Calculated properties

a 4-atom Cu cluster on bare Si(100), with buckled dimers (p(2×2)), lowest form found, unreacted with the surface / DFT (PBEsol) (remark: the same calculation in r2SCAN+rVV10 missed its lab check) / binding energy per atom relative to isolated adatoms (positive = bound): 0.24 eV / energy per atom relative to the bulk metal: 0.53 eV / energy released per atom on forming the adsorbed cluster from free gas-phase atoms (positive if exothermic): 3.55 eV / energy to split into supported clusters of 2 and 2 atoms: 0.59 eV